First-principles data

With r²SCAN, we obtain for Sc3MgAu2 (Pmc21) a width of the photon-energy range with hyperbolic dispersion of 0.00 eV and an interband ε<sub>2</sub> averaged over 800–2500 nm of 35.
Calculations on Mg<sub>5</sub>TiPd<sub>6</sub> (#65) with r²SCAN yield a width of the photon-energy range with hyperbolic dispersion of 0.00 eV and an interband ε<sub>2</sub> averaged over 800–2500 nm of 39.
Calculations on CuZn<sub>2</sub>Ga (#59) with r²SCAN yield a width of the photon-energy range with hyperbolic dispersion of 0.00 eV and an interband ε<sub>2</sub> averaged over 800–2500 nm of 51.
Calculations on CaLa<sub>2</sub>In<sub>3</sub> (#164) with r²SCAN yield a width of the photon-energy range with hyperbolic dispersion of 0.00 eV and an interband ε<sub>2</sub> averaged over 800–2500 nm of 30.
With r2SCAN+rVV10, we obtain for SrNiBi2 (C2/m) a width of the photon-energy range with hyperbolic dispersion of 0.00 eV and an interband ε<sub>2</sub> averaged over 800–2500 nm of 23.
Calculations on Mg4Pt5Cu (P4/mmm) with r²SCAN yield a width of the photon-energy range with hyperbolic dispersion of 0.00 eV and an interband ε<sub>2</sub> averaged over 800–2500 nm of 21.
Calculations on InSn<sub>3</sub> (#139) with r²SCAN yield a width of the photon-energy range with hyperbolic dispersion of 0.00 eV and an interband ε<sub>2</sub> averaged over 800–2500 nm of 45.
With r²SCAN, we obtain for Fr<sub>2</sub>TaPo<sub>3</sub>O<sub>12</sub> (#166) a width of the photon-energy range with hyperbolic dispersion of 0.00 eV and an interband ε<sub>2</sub> averaged over 800–2500 nm of 2.5.
With r²SCAN, we obtain for LaMn2Rh3 (P6/mmm) a width of the photon-energy range with hyperbolic dispersion of 0.00 eV and an interband ε<sub>2</sub> averaged over 800–2500 nm of 49.
With r²SCAN, we obtain for Sc<sub>5</sub>Pd<sub>4</sub>Al (#123) a width of the photon-energy range with hyperbolic dispersion of 0.00 eV and an interband ε<sub>2</sub> averaged over 800–2500 nm of 27.
Calculations on Sr<sub>2</sub>Pt<sub>4</sub>CuSn<sub>3</sub> (#115) with r²SCAN yield a width of the photon-energy range with hyperbolic dispersion of 0.00 eV and an interband ε<sub>2</sub> averaged over 800–2500 nm of 31.
With r²SCAN, we obtain for Sr2Rh3AgSn4 (P-4m2) a width of the photon-energy range with hyperbolic dispersion of 0.00 eV and an interband ε<sub>2</sub> averaged over 800–2500 nm of 36.
Calculations on YCuSi (P-6m2) with r²SCAN yield a width of the photon-energy range with hyperbolic dispersion of 0.00 eV and an interband ε<sub>2</sub> averaged over 800–2500 nm of 29.
Calculations on CrRh<sub>4</sub> (#87) with r²SCAN yield a width of the photon-energy range with hyperbolic dispersion of 0.00 eV and an interband ε<sub>2</sub> averaged over 800–2500 nm of 67.
With r2SCAN+rVV10, we obtain for AgAuSb4 (P21/c) a width of the photon-energy range with hyperbolic dispersion of 0.00 eV and an interband ε<sub>2</sub> averaged over 800–2500 nm of 41.
With r²SCAN, we obtain for Cu<sub>3</sub>SeS (#186) a width of the photon-energy range with hyperbolic dispersion of 0.13 eV and an interband ε<sub>2</sub> averaged over 800–2500 nm of 8.9.